First-principles data

amorphous In-Ga-Zn oxide (In:Ga:Zn = 5:1:6), O atom (of a hydroxyl; neighbours Zn at 2.15 Å (which has 5 O), Zn at 2.20 Å (5 O), In at 2.25 Å (5 O), In at 2.61 Å (6 O); H at 0.998 Å; 1.0 Å from the defect) at interstitial H (charge -1; as a hydroxyl; nearest metals Zn at 2.3 Å, Zn at 2.3 Å, Zn at 2.5 Å, In at 2.6 Å and Ga at 2.7 Å) by HSE06 on r2SCAN geometries (remark: such values missed their lab check; a learned potential made the glass; it may ionize in a larger cell; metals trap two of the electrons, and in HSE06 such forms are almost never as stable as charge +1; includes a lasting rearrangement of the glass) => NQCC C_Q for ¹⁷O -4.06 MHz, asymmetry parameter η of the electric field gradient tensor 0.66
bixbyite In2O3 (Ia-3), interstitial Ar by DFT-r2SCAN => shortest Ar–O bond length, q = 0 2.49 Å
gaseous BMe2(OSiMe3)⁺, doublet, cation of: dimethyl(trimethylsiloxy)borane by ωB97X-D3(BJ) => max Hirshfeld ρ_spin on one CH₃ ligand 0.40, Hirshfeld spin population on the trimethylsiloxo ligand 0.25
O3(ads) on freestanding ML-WSe2, coverage 0.66 per nm², intact by HSE06-D3//r2SCAN+rVV10 (remark: not checked against measurements; the gap nearly closes, so it's sensitive to the cell and method) => adsorbate binding energy Eb (more negative = stronger binding) -0.21 eV
the aqueous cleavage of the Si-Si bond of SiH3-SiH3 (a cluster model of silicon) by HCl, 3 further explicit waters, etchant at 1 mol/L, its parts already together, direct path with no adduct by DLPNO-CCSD(T)/CBS//B3LYP-D4 plus ωB97M-V/SMD solvation (remark: this method missed its lab check; a structure keeps a stray imaginary mode) => Gibbs energy ΔG of the post-reactive complex relative to the reactants at infinite separation (25 °C) -42.0 kJ mol⁻¹
fluorine-passivated Si(100)-2×1 surface with a single F on every dimer atom, surface F atom (bonded to Si, and to Hf of the adsorbate; level with the adsorbate-free surface's top heavy atom) beside intact adsorbed HfCl4, coverage 0.85 per nm² by PBEsol ΔSCF on r2SCAN+rVV10 geometries (remark: its lab check passed, but had no case like this; at best metastable, as a reacted form is lower) => F 1s XPS peak position on a binding-energy scale zeroed at the adsorbate-free surface's vacuum level and calibrated with one measured line 692.18 eV
D019 Al3Y(0001) with one adsorbed O atom per cell, 137 Å² surface cell by PBEsol + Boltzmann transport (remark: the same calculation in r2SCAN missed its lab check on pure metals; includes a change of the whole surface's reconstruction) => surface diffuseness 1 − p (0 = fully specular) 0.636, resistivity increase due to surface scattering times film thickness, per surface, for thick films 38.77 μΩ cm nm, diffuse scattering cross-section per defect, σ_diff 41.8 Å², rise in ρd above the clean-surface value, normalised to one defect per nm² 25.45 μΩ cm nm
O(2×2)/Ru(0001) surface with hcp-site O at 1/4 ML coverage, Cl atom (bonded to Si, and to Ru of the surface) of intact adsorbed SiH2Cl2, coverage 0.99 per nm² by r2SCAN+rVV10 (remark: at best metastable, as a reacted form is lower) => d(Cl–Si) 2.10 Å, adsorbate–surface Cl–Ru bond length 2.56 Å, perpendicular height above the outermost heavy atom of the adsorbate-free substrate 1.4 Å
CF bound to hydroxylated monoclinic HfO2(-111), areal OH densities: terminal 2.3/nm², bridging 2.3/nm², coverage 0.76 per nm², intact by r2SCAN+rVV10 (remark: not checked against measurements; at best metastable, as a reacted form is lower in r2SCAN+rVV10) => adsorbate binding energy Eb (more negative = stronger binding) -2.43 eV
m-ZrO2, In-for-Zr substitution, charge -1, no free-carrier scattering, 1e20 defects/cm³ by HSE06 (partly with r2SCAN force constants) + T-matrix and Boltzmann transport (remark: the same calculation in r2SCAN missed its lab check on dopants that give free carriers; the host's anharmonic force constants fit less well than usual) => average phonon-defect scattering rate at 1.5 THz due to the mass difference only 0.035 ns⁻¹, average phonon-defect scattering rate at 2 THz due to the mass difference only 0.13 ns⁻¹, average phonon-defect scattering rate at 3 THz due to the mass difference only 1.1 ns⁻¹, average phonon-defect scattering rate at 4 THz due to the mass difference only 4.5 ns⁻¹, average phonon-defect scattering rate at 6 THz due to the mass difference only 6.0 ns⁻¹, average phonon-defect scattering rate at 8 THz due to the mass difference only 5.0 ns⁻¹
a-In-Ga-O (cation ratio In:Ga = 2:1), O atom (bonded to 3 In and 1 Ga; 3.02 Å from the defect) at an O vacancy holding two H (charge 0; as two H on metals; the missing O was bonded to 4 In; nearest metals In at 2.1 Å, In at 2.2 Å, In at 2.6 Å, In at 2.6 Å and In at 3.5 Å) by HSE06 on r2SCAN geometries (remark: such values missed their lab check; a learned potential made the glass) => NQCC C_Q for ¹⁷O -4.20 MHz
fluorinated alpha-Al2O3(0001), 15.3 F/nm², reaction Al* + 3 F* + 3 Ga(NMe2)3(g) → Al vacancy + Al(NMe2)3(g) + 3 GaF(NMe2)2(g) at a top Al atom (originally bonded to 3 O and 3 F), 1.37 nm² cell by r2SCAN+rVV10 (remark: this method missed its lab check on which materials etch; the last uptake includes an O atom's return to its site) => overall reaction energy per atom removed 5.83 eV